WPd3Cu2 (space group P4/mmm), Ag(Cu), 1-in-8 replacement / LDA / electronic density of states near the Fermi level (within about 0.4 eV): 0.653 states/eV per atom
ordered Ga0.75Al0.25Se0.5S0.5 (space group Cm) / PET-MAD-S 1.6+D3(BJ) (machine-learned potential) / V/N: 22.9 Å3/atom
SrPtZn (space group Pnma), (010) surface, 8.9 Å film / AM05 / E_surf: 1.08 J/m^2
Fr2Na3I5 (space group C2/m), (010) facet, thickness t = 4.9 Å / HSE / electron affinity (EA): 1.45 eV
MgAu2Sn (space group Fm-3m), (110) surface, 7.1 Å film / r²SCAN+SOC (remark: doubtful) / electronic density of states near the Fermi level (within about 0.2 eV): 0.310 states/eV per atom
CaLa2P (space group R-3m), (11-20) surface, 8.0 Å film / rMS-RPBEl / electronic density of states near the Fermi level (within about 0.2 eV): 1.209 states/eV per atom
ordered In0.5GaAl0.5O3 (space group R-3), (11-20) facet, thickness t = 7.8 Å / r²SCAN / E_surf: 1.38 J/m^2
Ta2Ir2Au (space group P4/mbm) / r²SCAN+D3(BJ)-ATM / electronic density of states near the Fermi level (within about 0.4 eV): 0.555 states/eV per atom
ordered Sc2LiAl0.5Ga1.5 (space group Amm2) / HSE12s / V/N: 19.6 Å3/atom
TiNbAu (space group P4/nmm), (100) facet, thickness t = 8.3 Å / r²SCAN / average nearest-neighbor distance ⟨d_NN⟩: 2.700 Å / height difference between the highest and lowest nuclei in the film: 6.695 Å / minimum interatomic distance: 2.666 Å
orthorhombic MgGeN2 (space group Pna21), Si substituting for Ge, 1 in 8 / HSE / a: 5.460 Å / lattice parameter b: 6.577 Å / cell parameter along the c axis: 5.140 Å / average distance from the dopant site to its 4 nearest neighbors: 1.759 Å / ΔV/V (per-atom volumes): -1.373 %
VZnGa2 (space group I-4m2) / GGA-PBEsol / softest optical mode frequency at q = 0 (negative if unstable): 119.4 cm-1